Calculated properties

Task: estimate the hybrid DFT (HSE06) result for an O vacancy with added Cl near the interface of HfSiO4 on Si(001) (0.4 Å into the amorphous HfSiO4 from interface 1, the upper (001) face of Si against HfSiO4) (remark: one site in one model; shallow levels aren't counted).
Answer: defect charge stable across the Si bandgap 1 e

Task: estimate the hybrid DFT (HSE06) result for an O vacancy with added 2 H near the interface of SiO2 on Si(001) (model 2) (depth in a-SiO2 = 0.2 Å, relative to interface 1) (remark: one site in one model; shallow levels aren't counted).
Answer: defect charge stable across the Si bandgap 0.00 e

Q: What does HISS give for As_Si at a Si dangling-bond site backed by three Si atoms near the Si(001)/HfO2 interface (at a depth of 0.6 Å in Si, measured from interface 1 between its upper (001) face and HfO2) (remark: one site in one model; shallow levels aren't counted)?
A: The defect charge stable across the Si bandgap is 0.00 e.